{"compound": "zinc-blende GeSi", "system": "Al replacing Ge (Al_Ge), ordered structure, -1 charge state", "method": "DFT-r2SCAN", "on-site force constant of Al (in any direction) [eV/Å²]": 11.7}
{"compound": "rutile GeO2", "system": "Al replacing Ge (Al_Ge), defect charge of -1", "method": "DFT-r2SCAN", "on-site force constant of Al (softest direction) [eV/Å²]": 15.5, "on-site force constant of Al (intermediate direction) [eV/Å²]": 18.1, "on-site force constant of Al (stiffest direction) [eV/Å²]": 27.1}
{"compound": "AlSb", "space_group": "F-43m", "method": "DFT-PBEsol", "on-site force constant of Al (in any direction) [eV/Å²]": 7.9}
{"compound": "zinc-blende InP", "space_group": "F-43m", "system": "Al on In's site, neutral", "method": "DFT-HSE06", "on-site force constant of Al (in any direction) [eV/Å²]": 9.7}
{"compound": "beta-SiC", "system": "Al replacing C (Al_C), q = +1, spin state 2S = 2", "method": "DFT-r2SCAN", "remark": "rough, as its electronic state depends on the k-points", "on-site force constant of Al (softest direction) [eV/Å²]": 14.6, "on-site force constant of Al (intermediate direction) [eV/Å²]": 14.6, "on-site force constant of Al (stiffest direction) [eV/Å²]": 23.6}